DFT results

crystal & method & ¹³C dipolar hyperfine coupling b at C1 [MHz] \\
\hline
NV⁻ in 3C-SiC with side Ge and back Sn at (+2, +0.8, 0)% strain & r2SCAN hyperfine tensor & 24.6 \\
neutral VV center in 3C-SiC with Ge at both the side site and the back site under (0, +2, −2)% strain & r2SCAN hyperfine tensor & 23.0 \\
diamond NV⁻ (cap Si, side Si, ε = (+2, −2, −1.5)%) & r2SCAN hyperfine tensor & 24.9 \\